Simulation summary

Formula	Case	Theory	Remark	Common logarithm of the fraction of sites occupied by the intact molecule at equilibrium at 250 °C, disregarding reactions
amorphous SiO2 with 4.1 OH per nm²	tetrakis(ethylmethylamido)hafnium adsorbed on a full inhibitor layer of acetic acid (bound by AcOH + OH* → C2H3O2* + H2O; 3.4 per nm²), 1.45 nm² cell, gas at 10 Pa	transition-state theory on optB88-vdW//r2SCAN+rVV10	not checked against measurements; one patch of a glass that a learned potential made; the slab has a lower form; with estimated vibrations	-9.3